At the DFT (PBEsol) level, the band of the O-H stretch of hydrogen-bonded OH bonded to Si (one mode per cell) at the reacting site after the step O-H* + O-SiCl3* → (O)2SiCl2* + HCl (earlier: SiCl4 binds at O-H and loses Cl as HCl) on a-SiO2 terminated by OH at an areal density of 4.1 nm⁻² (A_cell = 1.5 nm²) (remark: one small patch, and a learned potential made the glass; the product may have lower forms) shows a mean length of the stretching bonds of 0.983 Å.
According to DFT (r2SCAN), V_OH defect (one H inside an O vacancy) in amorphous InGaZnO4 (defect charge +1, H bridging Ga and In at 1.90 and 1.97 Å respectively, H to nearest O 2.48 Å) (remark: a learned potential made the glass; this method's wavenumbers just missed their lab check) has a highest harmonic wavenumber of H of 1127 cm-1 and a Bader charge of H of -0.47 e.
According to r2SCAN+rVV10, one CH4 molecule in a-C:H (36 at.% H, C96H54) (at one cell's bottleneck, in a ring of 28 C atoms, centred 1.35 Å from the nearest atom of the undisturbed glass, closest contact H to H 1.75 Å, at the transition state) (remark: the glass is a bond-switching model) has a Bader charge of the molecule of 0.01 e, a longest bond length in the molecule of 1.087 Å, a largest displacement of an atom of the glass of 1.02 Å and a strain energy of the glass of 1.19 eV.
At the DFT (PBEsol) level, calcium-doped wurtzite ZnO (33.3% of cation sites) (zero external stress, random alloy modelled by one Zn32Ca16O48 SQS) (remark: not checked against measurements) shows a lattice constant a of 3.416 Å and a lattice constant c of 5.235 Å.
According to hybrid DFT (HSE06), Nb on the Ti site in cubic TiSrO3 (space group Pm-3m) (each chemical potential set to the energy per atom of the pure element) (remark: a hybrid suits this metal reservoir poorly; not checked against measurements) has a formation energy with Fermi level in mid gap of -0.08 eV, a most stable charge with Fermi level in mid gap of 1 e and a formation energy with Fermi level at valence band top (charge +1) of -1.74 eV.
According to DFT (r2SCAN), a Ga atom (neighbours O at 1.81, 1.84, 1.89, 2.01 and 2.34 Å; nearest metal Zn at 2.86 Å; 4.71 Å from the defect) at an O vacancy (charge +1; the missing O was bonded to 2 Ga and 1 Zn; nearest metals Ga at 1.4 Å, Ga at 1.8 Å, Zn at 2.6 Å, Ga at 3.5 Å and Zn at 3.6 Å) in amorphous gallium-zinc oxide (2:1 Ga:Zn) (remark: a learned potential made the glass; this form is never the stable one in HSE06) has a net s spin on the atom (in its PAW sphere) of 0.004 electrons, a net p spin on the atom (in its PAW sphere) of 0.004 electrons and a net d spin on the atom (in its PAW sphere) of 0.001 electrons.
At the one-shot HSE06 on r2SCAN+rVV10 orbitals and geometries level, a free-standing (010) film of 5 cation layers cut from polar orthorhombic (Pca21) HfO2 (polar axis c, bare) (remark: this method missed its lab check; it may have no barrier to the lower form; only metastable; the k-mesh can miss a band edge) shows an ionisation energy (from the bulk band edge, face with the higher vacuum level) of 8.59 eV and an ionisation energy (from the bulk band edge, face with the lower vacuum level) of 8.53 eV.
At the RPBE on r2SCAN geometries level, substitutional Co on the Ag site at the (111) intrinsic stacking fault in cubic Ag (space group Fm-3m) (remark: not checked against measurements) shows a segregation energy (on the site nearest the fault plane, negative if bound) of 0.065 eV and a segregation energy (on the lowest site near the fault, negative if bound) of 0.001 eV.
According to PBE0-D3(BJ)/SMD//B3LYP-D4 with no outer waters, the aqueous conversion of [Ga(C3H2O4)(OH)(H2O)3] (octahedral, singlet, ligand bound by 2 carboxyl O) to [Ga(C3H2O4)(OH)(H2O)2] (trigonal bipyramidal, singlet, ligand bound by 2 carboxyl O) (balanced by liquid water; ligand, in any protonation state: malonate) (remark: not checked against measurements) has a standard Gibbs energy change at 25 °C of 0.1 kJ/mol.
According to RPBE//rev-vdW-DF2, the elementary step MoO2NCl* + H* → MoO2N* + HCl* on β-Mo2N(001) with mixed Mo/N termination (remark: the program warned about an electronic state; only an estimate, as no saddle converged; the top lies below the separated reactants or products) has an activation barrier from the separately adsorbed reactants of 1.61 eV.
According to HISS, F on O's site in amorphous In-Ga-Zn oxide (In:Ga:Zn = 1:4:1) (mean over sites) (remark: a learned potential made the glass; not checked against measurements) has a reaction energy of filling the O vacancy (negative if favourable) (from ½F2, charge 0 when empty and +1 when filled, Fermi level at the conduction band minimum) of -4.24 eV and a reaction energy of filling the O vacancy (negative if favourable) (from ½F2, charge +2 when empty and +1 when filled, Fermi level at the conduction band minimum) of -5.50 eV.
At the rev-vdW-DF2 on r2SCAN+rVV10 geometries level, isolated Sr atom on a suspended pristine GaS monolayer (remark: the same calculation in r2SCAN+rVV10 missed its lab check) shows a binding energy (at its deepest site, against the free atom, positive if bound) of 1.51 eV and an energy relative to the free atom (at the transition state for passing through) of 1.81 eV.
At the r2SCAN with HSE06 band edges level, Sn on the Si site in beta-Si3N4 shows a highest stable charge of 0.00 e and a lowest stable charge of -2 e.
At the r2SCAN ΔSCF on r2SCAN+rVV10 geometries level, a C atom (bonded to 3 H and C) of intact adsorbed EtCOOH on bare CoSi2(111), ending in a Si-Co-Si trilayer (coverage 0.91 per nm²) (remark: not checked against measurements; at best metastable, as a reacted form is lower; the hole is probably overscreened in this small cell; a charge-transfer final state, so the main line may lie higher) shows a core-level C 1s binding-energy shift (relative to C bonded to 3 H and C in gaseous EtCOOH, after adding the adsorbate-free surface's work function) of 0.03 eV and a final-state (screening) part of the C 1s shift (relative to C bonded to 3 H and C in gaseous EtCOOH, after adding the adsorbate-free surface's work function) of -1.43 eV.
According to detailed balance with unit sticking on RPBE//rev-vdW-DF2, CH2NCCH adsorbed on Ru(10-11) (remark: the same calculation in rev-vdW-DF2 missed its lab check on binding energies) has a log10 of the desorption rate constant in s⁻¹ (200 °C) of -14.7, a log10 of the desorption rate constant in s⁻¹ (300 °C) of -8.8 and a log10 of the desorption rate constant in s⁻¹ (400 °C) of -4.7.
At the ωB97X-D3(BJ) level, gaseous Mn(CO)2⁻ (triplet, anion of: dicarbonylmanganese) (remark: a ground state's spin is unsure) shows a Mn-C distance (center to ligand) of 1.868 Å and a C-Mn-C angle of 180 degrees.